Computed values

Nb substituting for In in InN [F-43m] (1 in 16) was studied in LAK (remark: doubtful: it includes the strain energy of another functional's geometry), where its substitution energy E_sub equals -0.87 eV.
Within N12, Mg₂LaPt₂(100) [I4/mmm] (t_film = 10.2 Å) is found to have a work function of 3.23 eV.
Within HISS, the (100) surface of ZrTiSn [I4/mmm] (7.9 Å film) (remark: doubtful) is found to have a magnetic moment of 0.65 μB per atom.
V₃WCr(001) [C2/m] (t_film = 17.5 Å) was studied in PET-OMat-S (machine-learned potential), where its surface energy per unit area equals 2.83 J m⁻².
Within r2SCAN, a substitutional Se impurity at the O site in BaLaO [P4/nmm] (1 of 8 replaced) (remark: doubtful: a reported test of magnetic order or of stability may not show what is said of it) is found to have a relative variation of the volume per atom of -1.886 %.
Within LDA, MnPt₂Se₆ [C2/m] is found to have a magnetic moment of 0.33 μB per atom.
Within PBEsol, the (11-20) surface of SrPbSe2 [R-3m] (4.4 Å film) is found to have a VBM depth below vacuum of 4.72 eV.
Ag₂Cu₃Al₂(001) [C2/m] (t_film = 20.8 Å) was studied in vdW-DF2, where its D(E) averaged from about 0.2 eV below to about 0.2 eV above EF equals 0.281 states/eV per atom.
Within r2SCAN, neutral He in an interstitial position in aluminate sodalite Cd₄Al₆O₁₂S (simulation box of 46 atoms) is found to have a displacement d_max of the most displaced host atom of 0.095 Å.
Rb₂NaMnF₆(100) [I4/mmm] (t_film = 11.7 Å) was studied in HSE06, where its magnetic moment equals 0.40 μB per atom.
Within WC, Fe₄ZnGa [C2/m] is found to have a magnetic moment of 1.49 μB per atom.
LaFAt₂ [R3m] was studied in r2SCAN+D3(BJ), where its electron band mass equals 1.14 m_0.
Within MACE-MPA-0 (machine-learned potential), a neutral Ni vacancy (site 2 of 3) in PtNi₆AgAl₈ [Cmmm] (supercell size: 32 atoms, reference: pure elements) is found to have an E_form of 1.22 eV.
La₂LuNbO₇ [Ama2] was studied in r2SCAN, where its formation energy from the elements equals -3.65 eV/atom.
HgZn₃Te₄(010) [Cm] (t_film = 6.5 Å) was studied in r2SCAN, where its conduction band minimum below the vacuum level equals 3.65 eV.
C14 TiZn₂(10-10) (t_film = 4.3 Å) was studied in HSE06, where its theoretical electronic band gap equals 0.00 eV.